Calculated properties

Calculations on the reaction O-H* + MoOF4 → O-MoOF3* + HF at a full inhibitor layer of (dimethylamino)trimethylsilane (bound by SiMe3(NMe2) + H* → SiC3H9* + C2H7N; 2.8 per nm²) on amorphous SiO<sub>2</sub> surface with an OH density of 4.1 nm⁻² (1.45 nm² cell) with r2SCAN+rVV10 (remark: an unconfirmed saddle; one patch of a glass that a learned potential made; the slab has a lower form) yield a transition-state Bader charge of the reacting O atom of -1.42 e, a transition-state Bader charge of the reacting H atom of 0.68 e, a transition-state Bader charge of the reacting Mo atom of 2.97 e and a transition-state Bader charge of the reacting F atom of -0.70 e.